Calculated properties

Fe3CoPtNi (P4mm)
functional: PET-OMat-S (machine-learned potential)
polycrystalline shear modulus in the Voigt-Reuss-Hill approximation: 67.72 GPa
polycrystalline Young's modulus (Hill): 181.1 GPa
stiffness matrix element C11: 263.3 GPa
stiffness matrix element C12: 108.0 GPa
stiffness matrix element C13: 173.1 GPa
stiffness matrix element C33: 244.4 GPa

MgZnGe3O8 (Cm)
functional: SevenNet-l3i5 (machine-learned potential)
polycrystalline shear modulus in the Voigt-Reuss-Hill approximation: 55.33 GPa
polycrystalline Young's modulus (Hill): 146.6 GPa
Poisson's ratio (Hill): 0.325

Sr2SbBr (I41/amd)
functional: PBEsol
polycrystalline shear modulus in the Voigt-Reuss-Hill approximation: 17.48 GPa
polycrystalline Young's modulus (Hill): 43.36 GPa
stiffness matrix element C11: 80.52 GPa
stiffness matrix element C12: 10.54 GPa
stiffness matrix element C13: 9.83 GPa
stiffness matrix element C33: 40.82 GPa

Ta3GaN (Cmcm)
functional: PET-OMat-S (machine-learned potential)
polycrystalline shear modulus in the Voigt-Reuss-Hill approximation: 79.37 GPa
polycrystalline Young's modulus (Hill): 211.9 GPa
Poisson's ratio (Hill): 0.335
polycrystalline longitudinal sound velocity: 4.729 km/s
polycrystalline transverse sound velocity: 2.356 km/s
θ_D^el: 322.4 K

Au3AgCu2 (P4/mmm)
functional: PET-OMat-S (machine-learned potential)
polycrystalline shear modulus in the Voigt-Reuss-Hill approximation: 26.41 GPa
polycrystalline Young's modulus (Hill): 74.07 GPa
stiffness matrix element C11: 149.4 GPa
stiffness matrix element C12: 106.9 GPa
stiffness matrix element C13: 121.7 GPa
stiffness matrix element C33: 137.8 GPa

Ti6BP2 (P-62m)
functional: PET-OMat-S (machine-learned potential)
polycrystalline shear modulus in the Voigt-Reuss-Hill approximation: 101.4 GPa
polycrystalline Young's modulus (Hill): 249.1 GPa
stiffness matrix element C11: 285.1 GPa
stiffness matrix element C12: 95.01 GPa
stiffness matrix element C13: 89.05 GPa
stiffness matrix element C33: 257.4 GPa

ordered Hf0.25Zr0.75IrSb (P-42m)
functional: PET-OMat-S (machine-learned potential)
polycrystalline shear modulus in the Voigt-Reuss-Hill approximation: 63.23 GPa
polycrystalline Young's modulus (Hill): 164.5 GPa
stiffness matrix element C11: 228.1 GPa
stiffness matrix element C12: 92.56 GPa
stiffness matrix element C13: 93.31 GPa
stiffness matrix element C33: 222.0 GPa

Ca3Ag6Sn4Si2 (C2/m)
functional: PET-MAD-S 1.6 (machine-learned potential)
polycrystalline shear modulus in the Voigt-Reuss-Hill approximation: 21.30 GPa
polycrystalline Young's modulus (Hill): 57.40 GPa
highest phonon frequency at q = 0 for the cell used in the calculation: 339.1 cm⁻¹
CaAg2Si2–CaAg2Sn2 mixing energy (I4/mmm endmembers as reference): 18.88 meV/atom
Poisson's ratio (Hill): 0.347
polycrystalline longitudinal sound velocity: 3.792 km/s

NiAgCu2 (R3m)
functional: MACE-MPA-0 (machine-learned potential)
polycrystalline shear modulus in the Voigt-Reuss-Hill approximation: 44.79 GPa
polycrystalline Young's modulus (Hill): 120.0 GPa
stiffness matrix element C11: 210.2 GPa
stiffness matrix element C12: 100.4 GPa
stiffness matrix element C13: 75.13 GPa
stiffness matrix element C33: 204.9 GPa

ZrHf2SeS5 (Cm)
functional: SevenNet-0+D3(BJ) (machine-learned potential)
polycrystalline shear modulus in the Voigt-Reuss-Hill approximation: 24.06 GPa
polycrystalline Young's modulus (Hill): 60.81 GPa
highest phonon frequency at q = 0 for the cell used in the calculation: 328.1 cm⁻¹
ZrHf2Se6–ZrHf2S6 mixing energy (P-31m endmembers as reference): -1.358 meV/atom
Poisson's ratio (Hill): 0.264

Ga6Al4As3NP6 (C2)
functional: PET-OMAD-S (machine-learned potential)
polycrystalline shear modulus in the Voigt-Reuss-Hill approximation: 43.82 GPa
polycrystalline Young's modulus (Hill): 111.3 GPa
highest phonon frequency at q = 0 for the cell used in the calculation: 568.1 cm⁻¹
Ga3Al2N2P3–Ga3Al2As2P3 mixing energy (I-4m2 endmembers as reference): 2.091 meV/atom
Poisson's ratio (Hill): 0.270
Vickers hardness H_V from an empirical formula: 6.617 GPa

Ca2ScBiO6 (P21/c)
functional: PBEsol
polycrystalline shear modulus in the Voigt-Reuss-Hill approximation: 76.04 GPa
polycrystalline Young's modulus (Hill): 193.4 GPa
Poisson's ratio (Hill): 0.272
polycrystalline longitudinal sound velocity: 6.580 km/s
polycrystalline transverse sound velocity: 3.684 km/s

La3YNi14 (R3m)
functional: MACE-MPA-0 (machine-learned potential)
polycrystalline shear modulus in the Voigt-Reuss-Hill approximation: 48.90 GPa
polycrystalline Young's modulus (Hill): 129.2 GPa
highest phonon frequency at q = 0 for the cell used in the calculation: 265.3 cm⁻¹
Y2Ni7–La2Ni7 mixing energy (R-3m endmembers as reference): 2.402 meV/atom
Poisson's ratio (Hill): 0.321
polycrystalline longitudinal sound velocity: 4.744 km/s

YInSnBr6 (P312)
functional: PET-OMAD-S (machine-learned potential)
polycrystalline shear modulus in the Voigt-Reuss-Hill approximation: 4.15 GPa
polycrystalline Young's modulus (Hill): 11.38 GPa
stiffness matrix element C11: 26.82 GPa
stiffness matrix element C12: 18.81 GPa
stiffness matrix element C13: 11.05 GPa
stiffness matrix element C33: 13.59 GPa

NaAgZnSnS4 (I-4)
functional: r2SCAN
polycrystalline shear modulus in the Voigt-Reuss-Hill approximation: 14.22 GPa
polycrystalline Young's modulus (Hill): 39.02 GPa
highest phonon frequency at q = 0 for the cell used in the calculation: 342.0 cm⁻¹
Ag2ZnSnS4–Na2ZnSnS4 mixing energy (I-42m endmembers as reference): -0.449 meV/atom
Poisson's ratio (Hill): 0.372
polycrystalline longitudinal sound velocity: 4.237 km/s

LaYTaNbO8 (C2)
functional: SevenNet-0 (machine-learned potential)
polycrystalline shear modulus in the Voigt-Reuss-Hill approximation: 48.91 GPa
polycrystalline Young's modulus (Hill): 129.7 GPa
highest phonon frequency at q = 0 for the cell used in the calculation: 773.8 cm⁻¹
La2TaNbO8–Y2TaNbO8 mixing energy (C2 endmembers as reference): 10.91 meV/atom
Poisson's ratio (Hill): 0.326
polycrystalline longitudinal sound velocity: 5.405 km/s

K2SnSeTe (P2_1/m)
functional: PBEsol
polycrystalline shear modulus in the Voigt-Reuss-Hill approximation: 7.04 GPa
polycrystalline Young's modulus (Hill): 18.29 GPa
Poisson's ratio (Hill): 0.298

Ta3Ti2C5 (R-3m)
functional: PET-OMat-S (machine-learned potential)
polycrystalline shear modulus in the Voigt-Reuss-Hill approximation: 182.0 GPa
polycrystalline Young's modulus (Hill): 450.6 GPa
stiffness matrix element C11: 523.9 GPa
stiffness matrix element C12: 163.3 GPa
stiffness matrix element C13: 179.0 GPa
stiffness matrix element C33: 490.1 GPa

V3Ru5 (Pbam)
functional: MACE-MPA-0 (machine-learned potential)
polycrystalline shear modulus in the Voigt-Reuss-Hill approximation: 102.4 GPa
polycrystalline Young's modulus (Hill): 271.2 GPa
Poisson's ratio (Hill): 0.324
polycrystalline longitudinal sound velocity: 6.298 km/s
polycrystalline transverse sound velocity: 3.211 km/s
θ_D^el: 447.0 K

KReCl6 (Fm-3m)
functional: SevenNet-0 (machine-learned potential)
polycrystalline shear modulus in the Voigt-Reuss-Hill approximation: 3.46 GPa
polycrystalline Young's modulus (Hill): 9.08 GPa
stiffness matrix element C11: 19.97 GPa
stiffness matrix element C12: 2.02 GPa
stiffness matrix element C44: 1.60 GPa
highest phonon frequency at q = 0 for the cell used in the calculation: 334.2 cm⁻¹

NbNi2Al3 (P4/mmm)
functional: PET-OMat-S (machine-learned potential)
polycrystalline shear modulus in the Voigt-Reuss-Hill approximation: 81.64 GPa
polycrystalline Young's modulus (Hill): 208.4 GPa
stiffness matrix element C11: 258.6 GPa
stiffness matrix element C12: 89.15 GPa
stiffness matrix element C13: 126.0 GPa
stiffness matrix element C33: 200.5 GPa

Pt2FeNi2Si2 (C2/m)
functional: SevenNet-0 (machine-learned potential)
polycrystalline shear modulus in the Voigt-Reuss-Hill approximation: 32.37 GPa
polycrystalline Young's modulus (Hill): 91.29 GPa
highest phonon frequency at q = 0 for the cell used in the calculation: 314.0 cm⁻¹
Pt2Ni3Si2–Pt2Fe3Si2 mixing energy (C2/m endmembers as reference): 32.12 meV/atom
Poisson's ratio (Hill): 0.410
polycrystalline longitudinal sound velocity: 4.297 km/s

BaAg2Al2 (P4/nmm)
functional: PET-OMat-S (machine-learned potential)
polycrystalline shear modulus in the Voigt-Reuss-Hill approximation: 10.17 GPa
polycrystalline Young's modulus (Hill): 28.52 GPa
stiffness matrix element C11: 73.68 GPa
stiffness matrix element C12: 24.40 GPa
stiffness matrix element C13: 47.79 GPa
stiffness matrix element C33: 51.84 GPa

CrAu8Ag2 (P-1)
functional: PET-OMat-S (machine-learned potential)
remark: not the ground state
polycrystalline shear modulus in the Voigt-Reuss-Hill approximation: 24.41 GPa
polycrystalline Young's modulus (Hill): 68.08 GPa
Poisson's ratio (Hill): 0.395
polycrystalline longitudinal sound velocity: 2.984 km/s
polycrystalline transverse sound velocity: 1.244 km/s
θ_D^el: 160.9 K